[SevenNet-l3i5 (machine-learned potential)] LiCaCl₃ [R3c, rhombohedral], neutral calcium vacancy defect, relative to the pure elements, supercell of 40 atoms: formation energy E_f = 7.8 eV
[OFR2] Cu₃SbTe₄ [I4̄2m, tetragonal]: density of states within about 0.4 eV of the Fermi energy = 0.400 states/eV per atom
[GGA-PBEsol] ScHfRhCo [F-43m]: enthalpy of formation = -0.6 eV/atom
[GGA-PBEsol] ordered AlAs₀.₂₅Sb₀.₇₅ [I4̄2m, tetragonal]: CBM effective mass = 0.18 mₑ